{"compound": "Ru(cymene)(chd)/purge/(CH3)2NNH2/purge sequence for thermal ALD of Ru on Ru(0001)", "system": "doses: 10 Pa for 2 s then 100 Pa for 10 s, with 5 s purges, chd: 1,3-cyclohexadiene, cymene: p-cymene", "method": "a mean-field microkinetic model on optB88-vdW//rev-vdW-DF2 (worse than guessing on published processes)", "remark": "this model missed its lab check; the model has no sink for the precursor's carbon, so any that stays limits growth; self-limited growth, with solid C favoured", "net Ru growth per cycle (400 °C) [atoms/nm²]": 0.28}